Simulation summary

Within SevenNet-0 (machine-learned potential), CoNiTa4 (P4/mmm) (1 + 1 superlattice) is found to have an average volume per atom of 17.3 Å³ per atom.